Computed values

Formula  Case  Functional  Remark  Core-level Ga 2p binding-energy shift (relative to its element's mean in the defect-free film) [eV]
indium gallium oxide (amorphous, 1 In per 5 Ga)  Ga atom (neighbours O at 1.83, 1.84, 1.99 and 2.26 Å; H at 1.57 Å; nearest metal In at 3.05 Å; 1.57 Å from the defect) at interstitial H (charge -1; as H on metal; nearest metals Ga at 1.6 Å, In at 2.1 Å, Ga at 3.0 Å, Ga at 3.0 Å and Ga at 3.3 Å)  LAK ΔSCF on r2SCAN geometries  not checked against measurements; a learned potential made the glass; usually not the lowest form at this charge; without the cell's charged background, about 0.2 eV higher per unit of positive charge  -0.54
amorphous mixed oxide of indium, gallium and zinc in the atomic proportions 1:4:1  Ga atom (with a share of the trapped electrons; neighbours O at 1.97, 2.01 and 2.04 Å; nearest metal Zn at 2.90 Å; 1.65 Å from the defect) at an O vacancy with one H 3.1 Å away (charge -1; as H on metal; the missing O was bonded to 3 Ga; the metals nearest to the vacant site are Ga at 1.6 Å, Ga at 2.3 Å, Ga at 2.6 Å, Ga at 3.0 Å and Zn at 3.2 Å)  HSE06 ΔSCF on r2SCAN geometries  not checked against measurements; a learned potential made the glass; it may ionize in a larger cell; metals trap two of the electrons, and in HSE06 such forms are almost never as stable as charge +1; includes a lasting rearrangement of the glass; without the cell's charged background, about 0.2 eV higher per unit of positive charge  -1.47
gallium zinc oxide (amorphous, 1 Ga per 5 Zn)  Ga atom (neighbours O at 1.82, 1.87 and 1.89 Å; H at 1.61 Å; nearest metal Ga at 2.75 Å; 1.61 Å from the defect) at an O vacancy holding one H (charge +1; as H on metal; the missing O was bonded to 1 Ga and 3 Zn; nearest metals Ga at 1.8 Å, Zn at 2.1 Å, Zn at 2.6 Å, Zn at 2.8 Å and Ga at 3.2 Å)  HSE06 ΔSCF on r2SCAN geometries  not checked against measurements; a learned potential made the glass; without the cell's charged background, about 0.2 eV higher per unit of positive charge  0.70
non-crystalline Ga2O3  Ga atom (neighbours O at 1.84, 1.86, 1.90 and 1.93 Å; nearest metal Ga at 2.84 Å; 2.55 Å from the defect) at an O vacancy (charge +2; the missing O was bonded to 3 Ga; nearest metals Ga at 2.3 Å, Ga at 2.3 Å, Ga at 2.5 Å, Ga at 3.1 Å and Ga at 3.1 Å)  LAK ΔSCF on r2SCAN geometries  not checked against measurements; a learned potential made the glass; without the cell's charged background, about 0.2 eV higher per unit of positive charge  0.67